Simulation summary

Al2O9Sr3Ta (space group P-3m1, no. 164), barium on the strontium site (Ba_Sr) (site 2 of 2), substitution level 1/9 | r2SCAN | substitution energy E_sub 0.55 eV
Fe5NiPdPt3 (space group P4mm, no. 99), (110)-oriented surface, film thickness 7.5 Å | EAM (force field) | surface energy 2.31 J/m2
HKPd (space group Cmcm, no. 63) | PBEsol | softest optical mode frequency at q = 0 (negative if unstable) 45.77 cm-1
Au4Cd4Ti5Zr3 (space group Pm, no. 6) | r2SCAN | formation energy from the elements -0.26 eV per atom
Ge3Sn (space group I-42d, no. 122), gallium on the tin site (Ga_Sn), substitution level 1/8 | PBEsol | mean density of states in a window of roughly ±0.4 eV centred on E_F 0.135 states/eV per atom
Ga5La4Y (space group P4/mmm, no. 123), (101)-oriented surface, film thickness 3.6 Å | PBEsol | mean density of states in a window of roughly ±0.2 eV centred on E_F 1.334 states/eV per atom
CuAu-ordered CuInS2, selenium on the indium site (Se_In), substitution level 1/8 | MS-PBEl | total magnetization of the cell 0.999 μ_B | maximum local spin moment 0.171 μ_B
GaAlBN3 (space group Cc), neutral B vacancy, 36-atom cell | r2SCAN+rVV10 (remark: doubtful: the cell, or its vacuum, may be too small for this result) | total magnetization of the cell 1 μ_B | maximum local spin moment 0.410 μ_B
Br6InSnY (space group P312, no. 149), (11-20)-oriented surface, film thickness 14.8 Å | HSE06 | ionization energy 6.43 eV
IrRhNi2 (space group I-4m2), (100) surface, 5.4 Å film | LDA (remark: doubtful: it includes the strain energy of another functional's geometry) | surface energy 3.34 J/m2
Mo2S3Se3W (space group P3m1, no. 156), bismuth on the selenium site (Bi_Se) (site 2 of 3), substitution level 1/12 | MGGAC | maximum local spin moment 0.155 μ_B
AlAsB3P3 (space group Pm, no. 6), neutral boron vacancy (V_B) (next to 4 P), 32-atom supercell, referenced to the pure elements | HSE06 (remark: doubtful: it includes the strain energy of another functional's geometry) | formation energy E_f 3.15 eV
Al2AuCa (space group Cmcm, no. 63) | PET-MAD-S 1.6 (machine-learned potential) | formation energy from the elements -0.61 eV per atom
AtH4N (space group P-43m, no. 215), (110)-oriented surface, film thickness 12.3 Å | HSE06 | surface energy 0.12 J/m2
BaF6Os (space group R-3m, no. 166) | LDA | maximum local spin moment 1.535 μ_B
AgLaS2SrTe (space group Cmcm, no. 63) | DD-PBE0 | calculated widest gap in the density of states around E_F 2.187 eV | calculated E_gap (HOMO-LUMO) 2.187 eV